First-principles data

With DFT-r2SCAN, we obtain for a Zn atom (bonded to 4 O; 3.38 Å from the defect) at interstitial H (charge -1; as H on metal; nearest metals In at 1.9 Å, Zn at 2.1 Å, Ga at 2.1 Å, Zn at 2.3 Å and In at 3.1 Å) in amorphous InGaZnO4 (a-InGaZnO4) (remark: not checked against measurements; a learned potential made the glass; usually not the lowest form at this charge; without the cell's charged background, about 0.2 eV higher per unit of positive charge; with the core hole its sign may differ) an initial-state Zn 1s binding-energy shift (relative to its element's mean in the defect-free film) of -0.13 eV and an initial-state Zn 1s binding-energy shift (relative to the same atom without the defect) of -0.14 eV.